Calculated properties

Calculations on Sb on Si's site in CdSiAsP (I212121) with the study of a defect in HSE06 (with r²SCAN+rVV10's lattice and size correction) yield a Sb's donor level below the conduction-band bottom, by HSE06 of 0.23 eV, a defect's acceptor level by HSE06, above the valence-band top of 1.76 eV and a defect's deepest level by HSE06, from the nearer band edge of 0.23 eV.